Compound & Case & Theory & Mean bond length from As to oxo [Å] & Mean bond length from As to hydroxide [Å] & Mean number of hydrogen bonds donated to the outer waters & Mean number of hydrogen bonds accepted from the outer waters \\
\hline
aqueous [AsO3(OH)]²⁻ & tetrahedral, singlet & B3LYP-D4/C-PCM with 12 explicit outer waters & 1.692 & 1.774 & 1 & 8.3 \\